Task: estimate the r2SCAN on r2SCAN+rVV10 geometries result for a surface Ti atom (bonded to 5 N, and to Cl of the adsorbate; 0.1 Å below the adsorbate-free surface's top heavy atom; one of 3 alike) beside reacted Si(nPr)Cl3 (split into C3H7Cl2Si (on Ti) and Cl (on Ti)) on bare, unpassivated (100) TiN (coverage 0.86 per nm²) (remark: other products may be lower).
Answer: Bader charge of Ti (ground state) 1.87 e, Bader charge of Ti (with the core hole, counting its charge) 1.49 e and range of the initial-state Ti 2p3/2 shifts over the like atoms (highest less lowest) 0.30 eV

Q: What does r2SCAN on r2SCAN+rVV10 geometries give for a surface Ti atom (bonded to H and 8 Si; level with the adsorbate-free surface's top heavy atom) beside reacted GeH4 (split into GeH3 (on Si and Ti) and H (on Si and Ti)) on clean C54 TiSi2(001) surface (coverage 0.64 per nm²) (remark: the thin slab distorts; the surface is metastable, as it has a lower form; other products may be lower)?
A: The Bader charge of Ti (ground state) is 1.24 e and the Bader charge of Ti (with the core hole, counting its charge) is 0.84 e.